CsAgPo (P4/nmm), (001)-plane biaxial strain: +2%
functional: CAM-B3LYP+SOC
volume per atom: 41.0 Å3/atom

Zn₄S₂SeTe (P3m1)
functional: PBEsol
heat of formation: -0.63 eV per atom

CaScCu₂Ga₂ (P-3m1)
functional: PBEsol
bulk modulus B0: 72 GPa

In2Ga2AlAs5 (I-4m2)
functional: PET-OMAD-S (machine-learned potential)
second-order elastic constant C44: 38.88 GPa
Hill-averaged Poisson ratio: 0.286
theoretical Vickers hardness (Hv, empirical model): 4.492 GPa
polycrystalline longitudinal sound velocity: 4.393 km s⁻¹
shear sound speed (polycrystalline): 2.404 km s⁻¹
θD^el: 273.4 K

LaY₃In₄S₁₂ (Pm)
functional: PBEsol
heat of formation: -1.35 eV per atom

Y6Ge3Se2S (C2/m)
functional: HSE06
density of states N(E) averaged over approximately EF ± 0.4 eV: 0.163 states/eV per atom
Γ-point frequency of the computational cell's topmost phonon branch: 219.5 cm^-1
energy of mixing ΔE_mix (reference states: Y₂GeSe and Y₂GeS, both in space group R-3m): 3.607 meV per atom

SrPtWO6 (P312)
functional: PBEsol
static dielectric constant κ: 14.0

NbRhSn half-Heusler
functional: r2SCANh
computed VBM–CBM gap: 1.35 eV